Simulation summary

[DFT-HSE06] NiCuPd8Fe [#8]: calculated band gap = 0.0 eV